Simulation summary

UK₂O₂Se₂ (space group C2/m) by r²SCAN -> energy of formation -2.3 eV per atom
AlNaSeS (space group I2₁2₁2₁) by r²SCAN -> volume 24 Å³ per atom
RhRbAs (space group P4/nmm) by r²SCAN+rVV10 -> permittivity at 633 nm (ε1) 5.0, permittivity at 633 nm (ε2) 5.0
Mg(HSeO₃)₂·4H₂O (space group C2/c) by r²SCAN+rVV10 -> elastic constant (C46) 2.7 GPa
AuAgRh₂Mg₄ (space group R-3m) by r²SCAN -> energy of formation -0.5 eV per atom
ZnAgF₃ (space group P4/mbm) by r²SCAN -> mean electron mass 0.44 electron masses
C4H11B10ClNO3Re (space group P1) by r²SCAN+rVV10 -> energy above hull 498 meV/atom, cohesive energy 4.84 eV/atom, density 2.27 g/cm³, formation energy with spin-orbit coupling -0.245 eV/atom
Sr2MgIn4Ga3 (space group P-4m2) by r²SCAN -> mean Bader basin volume (Sr) 21.3 Å³, mean Bader basin volume (Mg) 8.5 Å³, mean Bader basin volume (In) 31.5 Å³, mean Bader basin volume (Ga) 25.6 Å³
SnZrSc₆ (space group P4/mmm) by r²SCAN -> net moment 0.0 μB per atom
ZnMo₆Si (space group Pm-3) by r²SCAN -> energy of formation -0.2 eV per atom
Hg₂CuTeO₆ (space group C2/m) by r²SCAN+U -> mean Bader charge (Cu) 1.28 e, mean Bader charge (Hg) 1.13 e, mean Bader charge (Te) 3.37 e, mean Bader charge (O) -1.15 e
Sc4TiZn5 (space group P4/mmm) by r²SCAN -> volume 18 Å³ per atom
Fr2AgF8 (space group I4/mmm) by r²SCAN -> nearest neighbours (F–F) 1.44 Å, nearest neighbours (Ag–F) 1.92 Å, nearest neighbours (Fr–F) 3.28 Å
Fe6Si (space group R-3m) by r²SCAN -> log moment slope with log volume 0.81, hydrostatic bulk modulus 168 GPa
Au₄Fe (space group I4/mmm) by r²SCAN -> nearest neighbours (Fe–Au) 2.73 Å, nearest neighbours (Au–Au) 2.87 Å
Sc4SeS3 (space group P63/mmc) by r²SCAN -> field gradient Vzz (Se) 4.33 ×10²¹ V/m², field gradient's asymmetry (Se) 0.00
Pd₇Te (space group Fm-3m) by r²SCAN -> interband ε2 (0.5 eV) 77, interband ε2 (0.75 eV) 56, interband ε2 (1 eV) 61, interband ε2 (1.25 eV) 50, interband ε2 (1.5 eV) 37, interband ε2 (2 eV) 24
Pt₃NiMg₄ (space group I4/mmm) by r²SCAN -> unscreened plasma energy of free electrons 6.51 eV, least unscreened plasma energy over polarisations 5.45 eV, lowest plasmon 15.58 eV, plasmonic quality −ε1/ε2 at 633 nm 0.72, sunlight absorbed by an opaque piece 28 %, daylight through a 10 nm film 28 %
Cu₅Mg₁₃Y₅ (space group Cmcm) by r²SCAN -> energy of formation -0.2 eV per atom
Au₂NaRb₃Sb₂ (space group Pm) by r²SCAN + SOC -> valence spin splitting 5 meV, valence spin splitting coefficient α 0.11 eV Å, conduction spin splitting 23 meV, conduction spin splitting coefficient α 0.58 eV Å
MgYLa (space group I4mm) by r²SCAN -> reflectance (450 nm) 61 %, reflectance (550 nm) 62 %, reflectance (633 nm) 59 %, reflectance (650 nm) 59 %
Ce₂Sb (space group I4/mmm) by r²SCAN+rVV10 -> colour CIELAB (L*) 71, colour CIELAB (a*) 0.00, colour CIELAB (b*) 2, colour CIELAB (C*) 2
Y2RuIr (space group P4/mmm) by r²SCAN -> width of hyperbolic range 0.00 eV, mean interband ε2 from 800 to 2500 nm 31
Zn₃AgLa (space group Cmcm) by r²SCAN -> states at the Fermi level per eV per atom of its element (La 5d) 1.69, states at the Fermi level per eV per atom of its element (La 4f) 0.16, states at the Fermi level per eV per atom of its element (Ag 4d) 0.052, states at the Fermi level per eV per atom of its element (Zn 3d) 0.010
(HCl)2(SeCl4) (space group C2/c) by r²SCAN+rVV10 -> calculated band gap 3.1 eV
PbTm₃C (space group Pm-3m) by r²SCAN -> interband ε2 (3 eV) 11, interband ε2 (5 eV) 5.9
RuCuLaBaO₆ (space group I-4) by r²SCAN+U -> mean Bader basin volume (Ba) 20.3 Å³, mean Bader basin volume (La) 18.1 Å³, mean Bader basin volume (Cu) 8.8 Å³, mean Bader basin volume (Ru) 9.7 Å³, mean Bader basin volume (O) 11.7 Å³
Ba2AgAu2 (space group P4/mbm) by r²SCAN -> nearest neighbours (Au–Au) 2.91 Å, nearest neighbours (Ba–Au) 3.24 Å, nearest neighbours (Ag–Au) 3.33 Å
Li3SrCuN2 (space group I41md) by r²SCAN -> hole mass (in the ab plane) 1.1 m_e
Ti₃SBr₆Cl (space group P3m1) by r²SCAN+U+rVV10 -> volume 26 Å³ per atom
Au₆AgCuBa₂ (space group C2/m) by r²SCAN -> electrons per atom (filled shells, Au 5d) 9.8, band centre from the Fermi level (filled shells, Au 5d) -4.61 eV
Al₃NiMg₃Si₂ (space group P-62m) by r²SCAN -> elastic constant (C11) 164 GPa, elastic constant (C12) 51.3 GPa, elastic constant (C13) 57.2 GPa, elastic constant (C33) 136 GPa, elastic constant (C44) 57.8 GPa